Calculated properties

When GdHg3 (P6_3/mmc, No. 194) is calculated with PBEsol, the B0 is 71 GPa.
When NaHgAsO4 (Cmcm, No. 63) is calculated with r²SCAN, the B0 is 68 GPa.